Simulation summary

Ca2ZrTiSi2O10 in P-1, Al on Ti's site, in the growth that favours it most by r²SCAN with HSE06 band edges -> formation energy with Fermi level in mid gap 0.70 eV
At4GeO12 in No. 2, At antisite on the Ge site, assuming phase equilibrium with the bulk decomposition products by r²SCAN with HSE06 band edges (remark: further charges may be stable) -> formation energy with Fermi level in mid gap 0.47 eV
rhombohedral BaO3Ti, Ru dopant on a Ti site, at the defect's most favorable μ limit by r²SCAN with HSE06 band edges (remark: further charges may be stable) -> formation energy with Fermi level in mid gap -0.05 eV
cuspidine-type Ga2O9Pr4, Mg dopant on a Ga site, lattice site 4e (0.15, 0.19, 0.62), growth environment where the defect forms most readily by r²SCAN with HSE06 band edges -> formation energy with Fermi level in mid gap 0.58 eV
AlBa2NbO6 in No. 225, Al antisite on the Nb site, at the defect's most favorable μ limit by r²SCAN with HSE06 band edges -> formation energy with Fermi level in mid gap 0.94 eV
Hf2N2Se in P63/mmc, Nb on Hf's site, in the growth that favours it most by r²SCAN with HSE06 band edges -> formation energy with Fermi level in mid gap 0.14 eV
AgCd2AlO4 in I-42m, Al on Cd's site, in equilibrium with the phases into which the crystal would decompose by r²SCAN with HSE06 band edges (remark: further charges may be stable) -> formation energy with Fermi level in mid gap -0.36 eV
O4VY in No. 63, Cl dopant on an O site, 8f (0, 0.26, 0.06), growth conditions giving the lowest defect formation energy by r²SCAN with HSE06 band edges (remark: further charges may be stable) -> formation energy with Fermi level in mid gap 0.31 eV
La2MoO6 in No. 142, Mo antisite on the La site, at the defect's most favorable μ limit by r²SCAN with HSE06 band edges -> formation energy with Fermi level in mid gap 0.03 eV
BaGeO9Si3 in No. 188, Pr dopant on a Ba site, at the defect's most favorable μ limit by r²SCAN with HSE06 band edges -> formation energy with Fermi level in mid gap 0.88 eV
HfO2 in No. 29, Ag dopant on a Hf site, at the defect's most favorable μ limit by r²SCAN with HSE06 band edges -> formation energy with Fermi level in mid gap 1.18 eV
Hf3O3N2 in Cm, Cl on O's site, site 2a at 0.91 0 0.82, in the growth that favours it most by r²SCAN with HSE06 band edges -> formation energy with Fermi level in mid gap 1.34 eV
AlF6Y in No. 225, H interstitial defect, at the defect's most favorable μ limit by r²SCAN with HSE06 band edges -> formation energy with Fermi level in mid gap 1.55 eV
Ba4Ga2O7 in No. 14, Mg dopant on a Ga site, lattice site 4e (0.07, 0.07, 0.2), growth environment where the defect forms most readily by r²SCAN with HSE06 band edges -> formation energy with Fermi level in mid gap -0.11 eV
F6HfLi2 in No. 162, Sc dopant on a Hf site, at the defect's most favorable μ limit by r²SCAN with HSE06 band edges (remark: further charges may be stable) -> formation energy with Fermi level in mid gap -1.06 eV
AgCuHgS4Si in No. 82, Mn dopant on a Cu site, at the defect's most favorable μ limit by r²SCAN with HSE06 band edges (remark: further charges may be stable) -> formation energy with Fermi level in mid gap 0.16 eV